an O vacancy with 2 N in place of 2 O beside it near the interface of amorphous HfO2 on amorphous In2O3, 0.6 Å into the amorphous In2O3 from interface 1
functional: TASK
remark: one site in one model; one charge is only metastable; the glass itself may hold the carrier; the same calculation in HSE06 missed its lab check
Et − Ev (-1/-2), a-In₂O₃: 2.18 eV